Relaxed structures from a DFT study of interstitial O near the interface of amorphous HfO2 on monolayer MoS2

They can include metastable forms and reference structures, such as a clean host or a free molecule. Learned potentials proposed many of the starting structures, and made any amorphous part.

A periodic cell (H8Hf46Mo16O97S32, charge -2), relaxed in HSE06+D3(BJ):
199
Lattice="12.6898 0 0 0 10.9897 0 0 0 19.6023" pbc="T T T"
S 1.425 1.797 1.498
S 4.578 1.802 1.526
S 7.743 1.79 1.508
S 10.933 1.801 1.493
S 3.011 4.543 1.546
S 6.171 4.522 1.544
S 9.344 4.511 1.528
S 12.525 4.525 1.508
S 1.426 7.274 1.511
S 4.58 7.293 1.544
S 7.739 7.27 1.515
S 10.931 7.256 1.49
S 3.013 10.039 1.514
S 6.164 10.043 1.532
S 9.343 10.041 1.487
S 12.536 10.028 1.468
Mo 9.347 0.877 3.025
Mo 12.518 0.871 3.014
Mo 9.339 6.358 3.036
Mo 12.523 6.36 3.039
Mo 1.416 9.114 3.031
Mo 7.758 9.113 3.037
Mo 10.943 9.11 2.999
Mo 2.989 0.883 3.054
Mo 6.168 0.875 3.058
Mo 1.413 3.615 3.057
Mo 4.588 3.618 3.078
Mo 7.76 3.609 3.064
Mo 10.939 3.612 3.055
Mo 3.003 6.373 3.075
Mo 6.168 6.366 3.068
Mo 4.589 9.122 3.07
S 10.921 7.29 4.544
S 9.365 10.02 4.538
S 12.516 10.026 4.542
S 1.381 1.78 4.573
S 4.577 1.782 4.605
S 7.767 1.769 4.587
S 10.932 1.769 4.571
S 2.997 4.532 4.612
S 6.179 4.536 4.609
S 9.355 4.537 4.59
S 12.519 4.536 4.594
S 1.406 7.291 4.588
S 4.59 7.294 4.614
S 7.765 7.288 4.587
S 2.984 10.042 4.59
S 6.186 10.031 4.599
H 7.891 3.794 6.841
H 11.344 7.049 6.943
H 9.551 10.34 6.867
O 2.447 1.65 7.106
O 12.305 2.343 7.341
O 12.214 7.164 7.333
O 8.176 3.149 7.494
O 3.592 6.464 7.479
O 4.461 9.32 7.487
O 12.036 10.441 7.463
H 6.526 5.292 7.647
O 9.398 10.941 7.599
O 1.558 4.424 7.667
O 5.283 3.779 7.763
O 7.199 5.978 7.773
O 1.921 9.334 7.842
Hf 3.175 0.054 7.952
O 5.152 0.825 8.048
Hf 3.544 4.627 8.184
O 10.971 4.838 8.164
Hf 11.145 1.067 8.252
Hf 12.668 8.926 8.404
Hf 1.214 2.447 8.528
O 7.519 8.855 8.477
Hf 6.437 2.416 8.644
Hf 0.087 5.476 8.592
Hf 3.313 7.983 8.664
Hf 5.849 9.999 8.833
Hf 9.414 4.108 9.143
O 1.261 7.144 9.145
O 7.346 0.537 9.313
O 9.707 2.143 9.299
O 10.588 8.5 9.285
Hf 7.28 7.025 9.432
O 2 0.708 9.451
O 3.046 3.096 9.528
Hf 8.987 10.037 9.492
O 5.296 7.681 9.556
O 3.915 10.101 9.737
O 12.441 1.601 9.829
O 7.447 3.936 9.754
O 9.087 6.023 9.936
O 3.515 5.494 10.017
O 10.68 10.962 9.989
O 0.647 4.056 10.06
O 0.492 9.438 10.318
O 11.981 6.231 10.5
O 5.774 2.337 10.588
O 8.438 8.438 10.836
Hf 10.242 7.376 10.875
O 3.027 7.977 10.864
O 6.11 9.999 10.884
Hf 0.899 0.387 11.104
O 10.533 3.695 11.052
O 6.555 6.062 11.132
Hf 0.874 7.634 11.185
Hf 10.187 1.545 11.278
Hf 2.789 3.86 11.332
Hf 4.599 6.583 11.33
O 8.7 10.875 11.378
Hf 6.778 0.821 11.477
Hf 6.77 4.01 11.631
Hf 12.211 4.51 11.744
Hf 4.102 9.813 11.685
O 8.154 2.36 11.848
O 4.711 4.421 12.036
O 1.493 5.373 12.024
O 1.761 2.139 12.055
O 11.669 8.148 12.11
O 11.97 0.675 12.296
O 2.178 10.22 12.35
O 5.196 8.314 12.492
O 4.888 0.45 12.682
Hf 8.196 9.264 12.761
O 8.277 4.646 12.982
O 9.241 7.321 12.966
O 1.426 7.757 13.052
O 3.683 6.469 13.172
O 9.894 1.586 13.344
O 12.34 3.386 13.408
O 11.839 5.891 13.37
O 7.28 10.957 13.384
O 6.285 2.881 13.487
O 9.939 9.675 13.509
O 2.855 3.822 13.662
Hf 1.923 5.949 14.029
Hf 11.032 7.815 14.045
Hf 11.148 0.213 14.124
Hf 1.35 2.436 14.113
Hf 8.455 2.862 14.079
O 5.997 5.785 14.138
Hf 8.03 6.176 14.336
Hf 1.636 9.371 14.29
Hf 4.782 4.111 14.367
Hf 4.967 7.542 14.354
O 7.12 8.24 14.392
Hf 5.804 0.775 14.489
O 12.284 9.44 14.529
O 1.728 0.432 14.652
O 3.582 9.048 14.804
Hf 11.495 4.659 15.05
O 9.921 6.058 15.136
O 4.518 2.179 15.21
O 12.425 1.595 15.348
O 0.905 4.504 15.261
O 1.533 7.433 15.345
O 10.123 3.179 15.367
O 7.809 4.414 15.444
O 3.529 5.678 15.447
O 7.445 1.682 15.487
O 5.639 10.239 15.735
O 10.129 0.434 15.816
O 9.865 8.637 15.886
O 11.96 6.669 16.036
O 2.152 2.481 16.143
O 5.202 7.706 16.369
O 5.283 4.234 16.549
O 7.786 6.835 16.464
Hf 7.035 8.783 16.56
O 1.62 9.578 16.595
Hf 1.194 0.616 16.709
Hf 3.856 9.415 16.843
Hf 11.137 2.016 16.959
Hf 10.162 7.019 17.045
O 11.75 4.077 17.064
Hf 0.801 7.66 17.144
Hf 4.152 2.329 17.165
Hf 1.131 3.905 17.241
Hf 7.182 4.925 17.232
O 8.023 10.413 17.198
O 12.015 0.005 17.418
O 3.246 0.418 17.375
Hf 7.692 1.454 17.441
Hf 3.746 5.88 17.4
Hf 10.194 10.109 17.357
O 1.524 5.85 17.771
O 3.03 7.802 17.788
O 5.766 1.479 17.94
O 11.624 8.263 17.916
O 0.394 2.158 17.971
O 3.155 3.933 18.026
O 7.834 3.328 18.093
O 9.696 1.19 18.156
O 9.147 5.568 18.163
O 5.615 9.29 18.159
O 8.99 8.403 18.263
O 5.6 5.928 18.449
H 9.518 4.775 18.553
H 5.832 10.134 18.568
H 5.763 6.744 18.93
H 8.85 8.153 19.177

A periodic cell (H8Hf46Mo16O97S32, charge +2), relaxed in HSE06+D3(BJ):
199
Lattice="12.6898 0 0 0 10.9897 0 0 0 19.6023" pbc="T T T"
S 0.72 6.929 1.542
S 0.714 1.438 1.567
S 3.915 1.444 1.556
S 7.087 1.444 1.6
S 10.247 1.449 1.633
S 2.305 4.176 1.551
S 5.506 4.18 1.565
S 8.666 4.184 1.607
S 11.814 4.175 1.568
S 3.91 6.939 1.56
S 7.085 6.946 1.586
S 10.236 6.924 1.579
S 2.312 9.679 1.612
S 5.474 9.693 1.592
S 8.631 9.718 1.594
S 11.816 9.697 1.559
Mo 5.484 0.53 3.126
Mo 11.847 0.515 3.134
Mo 2.314 0.571 3.107
Mo 0.72 3.271 3.102
Mo 3.908 3.274 3.089
Mo 7.075 3.276 3.132
Mo 2.315 6.017 3.078
Mo 5.487 6.015 3.098
Mo 8.655 6.023 3.127
Mo 11.838 6.013 3.094
Mo 0.678 8.741 3.107
Mo 3.928 8.748 3.135
Mo 7.055 8.77 3.116
Mo 10.236 8.767 3.095
Mo 8.653 0.531 3.154
Mo 10.253 3.288 3.151
S 2.28 9.7 4.545
S 0.742 1.46 4.65
S 3.908 1.469 4.647
S 2.322 4.195 4.616
S 5.472 4.197 4.64
S 0.734 6.897 4.628
S 3.898 6.899 4.637
S 7.058 6.939 4.645
S 10.25 6.935 4.642
S 11.802 9.65 4.631
S 8.642 9.651 4.626
S 7.059 1.449 4.681
S 10.26 1.44 4.681
S 8.653 4.205 4.679
S 11.851 4.215 4.652
S 5.494 9.688 4.676
O 2.236 10.052 6.131
H 8.934 10.084 6.702
O 1.851 8.994 7.006
H 9.145 3.411 7.14
O 12.086 2.553 7.169
H 11.088 7.192 7.257
O 9.361 10.65 7.348
O 12.141 10.742 7.253
O 2.796 2.644 7.409
O 12.015 7.406 7.397
Hf 10.795 1.149 7.499
H 6.457 5.472 7.461
O 6.979 6.287 7.546
O 1.652 4.904 7.634
O 3.859 6.521 7.715
O 9.067 2.794 7.881
O 5.551 3.924 7.867
O 5.484 1.191 8.18
Hf 0.951 3.014 8.234
O 4.08 10.086 8.204
Hf 3.719 4.602 8.293
Hf 12.573 9.217 8.333
O 11.267 4.912 8.415
Hf 3.374 8.2 8.548
O 7.646 9.001 8.51
Hf 0.257 5.919 8.638
Hf 3.52 1.256 8.697
Hf 6.901 2.69 8.662
Hf 6.029 10.226 8.855
O 1.372 7.709 8.952
O 1.34 1.319 9.201
O 7.654 0.618 9.27
Hf 7.394 7.026 9.27
O 10.588 0.717 9.406
O 9.336 6.45 9.437
O 10.845 8.851 9.38
Hf 9.183 10.061 9.425
O 5.415 8.087 9.46
O 7.714 4.456 9.589
Hf 9.829 4.406 9.687
O 3.542 3.01 9.78
O 0.813 4.244 9.888
O 0.61 9.877 10.11
O 3.783 5.464 10.209
O 3.292 0.369 10.505
O 6.207 2.559 10.507
O 12.481 6.607 10.54
O 11.347 3.176 10.609
O 3.171 8.303 10.647
O 5.847 10.627 10.76
O 8.628 8.524 10.857
O 8.766 2.658 10.97
O 6.595 6.219 11.046
Hf 10.416 7.351 10.981
Hf 1.3 0.613 11.119
Hf 4.717 6.99 11.205
Hf 1.034 8.188 11.177
Hf 10.491 1.557 11.318
O 9.051 10.922 11.332
Hf 7.285 1.053 11.408
O 10.497 5.356 11.387
Hf 3.222 3.934 11.582
Hf 7.041 4.167 11.589
Hf 12.446 4.66 11.694
Hf 4.142 10.227 11.93
O 1.931 2.316 12.112
O 1.707 5.254 12.064
O 11.812 8.389 12.108
O 12.204 0.748 12.178
O 5.139 4.169 12.366
O 5.324 8.587 12.427
O 2.061 10.141 12.354
Hf 8.45 9.295 12.774
O 7.091 2.398 13.03
O 8.4 4.682 13.046
O 9.492 7.395 12.987
O 1.704 7.829 12.98
O 4.638 0.637 13.12
O 3.946 6.487 13.059
O 7.233 10.828 13.114
O 9.988 1.697 13.288
O 12.47 3.558 13.404
O 12.36 6.149 13.626
O 10.108 9.837 13.576
O 3.046 3.946 13.745
Hf 2 6.046 13.979
Hf 11.359 0.366 14.144
Hf 11.252 7.954 14.075
Hf 1.513 2.578 14.158
O 6.233 5.95 14.187
Hf 8.75 3.02 14.306
Hf 5.181 7.701 14.268
Hf 6.099 0.901 14.431
Hf 8.261 6.296 14.423
O 7.362 8.308 14.358
Hf 1.764 9.423 14.352
Hf 4.881 4.45 14.505
O 12.437 9.601 14.525
O 1.894 0.51 14.623
O 3.744 9.109 14.739
O 5.032 2.49 15.192
Hf 11.772 4.781 15.176
O 10.2 6.186 15.152
O 1.149 4.543 15.309
O 1.525 7.529 15.329
O 12.648 1.73 15.355
O 3.663 5.866 15.438
O 7.742 1.758 15.528
O 10.39 3.269 15.468
O 8.007 4.549 15.526
O 5.893 10.326 15.643
O 10.387 0.532 15.826
O 10.224 8.693 15.9
O 2.464 2.554 16.108
O 5.399 7.817 16.299
O 12.211 6.497 16.432
O 8.048 6.99 16.519
Hf 7.198 8.918 16.533
O 5.492 4.537 16.61
O 1.853 9.654 16.586
Hf 1.478 0.695 16.694
Hf 4.063 9.491 16.788
Hf 11.436 2.068 17.044
Hf 4.432 2.397 17.129
Hf 10.43 7.113 17.141
O 12.052 4.052 17.154
Hf 1.058 7.697 17.231
O 8.291 10.444 17.194
O 3.53 0.499 17.295
Hf 1.437 3.953 17.288
O 12.29 0.11 17.421
Hf 7.407 5.078 17.35
Hf 4.003 5.97 17.439
Hf 10.499 10.164 17.372
Hf 7.958 1.508 17.494
O 1.86 5.889 17.844
O 3.254 7.904 17.771
O 6.013 1.513 17.931
O 11.932 8.429 17.938
O 0.762 2.186 18.009
O 3.463 3.963 18.044
O 7.994 3.404 18.109
O 5.808 9.448 18.105
O 9.946 1.253 18.194
O 9.39 5.629 18.213
O 9.423 8.538 18.423
H 5.984 10.335 18.444
O 5.842 6.11 18.525
H 9.781 4.824 18.559
H 6.022 6.911 19.022
H 9.618 8.321 19.337

A periodic cell (H8Hf46Mo16O96S32), relaxed in r2SCAN+rVV10:
198
Lattice="12.6898 0 0 0 10.9897 0 0 0 19.6023" pbc="T T T"
S 1.388 1.371 1.539
S 4.535 1.377 1.543
S 7.705 1.373 1.504
S 10.911 1.379 1.532
S 6.119 4.114 1.523
S 9.321 4.1 1.513
S 12.502 4.104 1.524
S 10.909 6.848 1.478
S 1.395 6.86 1.518
S 7.707 6.864 1.496
S 2.981 9.628 1.529
S 6.123 9.627 1.544
S 9.317 9.64 1.506
S 12.512 9.622 1.486
S 2.961 4.113 1.565
S 4.527 6.881 1.557
Mo 9.306 5.951 3.041
Mo 10.919 8.689 3.024
Mo 12.488 0.442 3.08
Mo 2.96 0.457 3.107
Mo 6.132 0.462 3.092
Mo 9.301 0.466 3.063
Mo 1.378 3.195 3.113
Mo 4.553 3.202 3.107
Mo 7.721 3.206 3.062
Mo 10.905 3.21 3.088
Mo 2.965 5.949 3.107
Mo 12.49 5.947 3.063
Mo 6.136 5.953 3.075
Mo 1.389 8.693 3.065
Mo 4.552 8.705 3.104
Mo 7.72 8.695 3.056
S 7.721 1.383 4.633
S 10.875 1.362 4.633
S 6.155 4.128 4.636
S 9.304 4.135 4.622
S 12.479 4.138 4.646
S 1.373 6.869 4.642
S 7.735 6.871 4.612
S 10.883 6.866 4.584
S 9.328 9.587 4.566
S 12.488 9.582 4.599
S 1.353 1.35 4.652
S 4.551 1.37 4.665
S 2.974 4.119 4.676
S 4.566 6.866 4.653
S 2.956 9.604 4.654
S 6.156 9.613 4.652
H 9.023 10.079 6.677
H 11.237 7.405 6.993
H 9.019 3.376 7.148
O 2.484 2.007 7.215
O 12.059 2.545 7.326
O 11.89 10.632 7.258
O 9.14 10.762 7.347
H 6.288 5.398 7.414
O 12.124 7.483 7.366
Hf 10.718 1.165 7.543
O 6.7 6.272 7.536
O 1.582 4.733 7.6
O 3.631 6.592 7.611
O 5.319 3.844 7.772
O 4.298 9.763 7.81
O 8.944 2.779 7.913
O 1.895 9.748 7.956
O 5.16 1.058 8.25
Hf 3.09 0.485 8.31
Hf 1.033 2.822 8.333
Hf 3.586 4.699 8.255
O 11.008 4.954 8.338
Hf 12.649 9.258 8.401
O 7.556 8.943 8.468
Hf 6.581 2.558 8.647
Hf 0.093 5.788 8.559
Hf 3.246 8.188 8.627
Hf 5.97 10.178 8.838
O 1.288 7.479 9.051
O 7.49 0.643 9.239
O 1.03 1.078 9.287
Hf 7.193 7.009 9.25
O 10.463 0.682 9.438
O 9.104 6.398 9.415
O 10.696 8.815 9.402
Hf 9.091 10.028 9.399
O 7.464 4.372 9.547
O 2.972 3.165 9.566
Hf 9.598 4.367 9.604
O 5.286 8.052 9.565
O 0.585 4.226 9.898
O 3.69 5.526 10.138
O 3.158 0.146 10.313
O 12.182 6.513 10.437
O 0.433 9.671 10.353
O 5.938 2.507 10.511
O 11.116 3.158 10.572
O 3.049 8.258 10.759
O 8.432 8.507 10.842
O 5.781 10.541 10.772
Hf 10.205 7.321 10.933
O 8.55 2.621 11.002
O 6.492 6.194 11.085
Hf 1.156 0.488 11.184
Hf 0.87 7.901 11.171
Hf 10.304 1.536 11.316
Hf 4.609 6.933 11.295
O 8.868 10.9 11.308
Hf 7.095 1.034 11.419
Hf 2.925 3.967 11.426
O 10.248 5.306 11.374
Hf 6.836 4.132 11.545
Hf 12.192 4.643 11.629
Hf 4.028 10.154 11.849
O 1.505 5.411 11.954
O 1.781 2.272 12.08
O 11.634 8.232 12.122
O 12.041 0.728 12.196
O 4.871 4.235 12.262
O 5.234 8.57 12.477
O 2.064 10.214 12.484
Hf 8.257 9.269 12.756
O 4.533 0.589 13.046
O 6.851 2.408 13.031
O 8.192 4.652 13.023
O 9.277 7.365 12.982
O 1.504 7.858 13.03
O 3.753 6.527 13.138
O 7.133 10.853 13.176
O 9.805 1.665 13.297
O 12.307 3.549 13.36
O 9.953 9.804 13.517
O 12.195 6.123 13.64
O 2.78 3.997 13.668
Hf 1.788 6.045 13.983
Hf 11.181 0.328 14.136
Hf 1.325 2.566 14.132
Hf 11.06 7.913 14.055
O 6.024 5.929 14.184
Hf 8.536 2.992 14.275
Hf 5.031 7.727 14.329
Hf 5.897 0.861 14.443
Hf 4.64 4.443 14.432
Hf 8.058 6.26 14.384
O 7.191 8.293 14.388
Hf 1.605 9.426 14.378
O 12.255 9.558 14.551
O 1.711 0.513 14.661
O 3.561 9.075 14.831
O 4.79 2.48 15.123
O 10 6.144 15.125
Hf 11.57 4.753 15.163
O 12.448 1.733 15.342
O 0.94 4.536 15.314
O 1.374 7.506 15.374
O 7.527 1.764 15.531
O 10.189 3.245 15.456
O 7.815 4.503 15.503
O 3.438 5.796 15.469
O 5.713 10.275 15.662
O 10.185 0.51 15.81
O 9.922 8.689 15.873
O 2.267 2.569 16.1
O 11.992 6.533 16.394
O 5.251 7.774 16.357
O 7.856 6.904 16.466
O 5.293 4.479 16.593
Hf 7.091 8.869 16.582
O 1.645 9.65 16.639
Hf 1.282 0.694 16.71
Hf 3.902 9.489 16.841
Hf 11.227 2.066 17.032
Hf 4.237 2.438 17.088
Hf 10.174 7.087 17.098
O 11.836 4.067 17.152
Hf 0.827 7.707 17.238
O 8.082 10.506 17.163
O 3.347 0.505 17.289
Hf 1.229 3.961 17.284
Hf 7.204 5.046 17.32
O 12.076 0.098 17.405
Hf 3.809 5.966 17.438
Hf 10.262 10.16 17.353
Hf 7.751 1.531 17.5
O 1.628 5.902 17.84
O 3.072 7.891 17.796
O 5.804 1.547 17.911
O 11.606 8.44 17.928
O 0.548 2.19 18.006
O 3.253 3.976 18.044
O 7.832 3.414 18.139
O 5.658 9.409 18.137
O 9.751 1.254 18.191
O 9.176 5.634 18.218
O 8.948 8.479 18.243
O 5.678 6.075 18.506
H 5.853 10.275 18.526
H 9.553 4.844 18.625
H 5.839 6.891 18.995
H 8.819 8.298 19.18
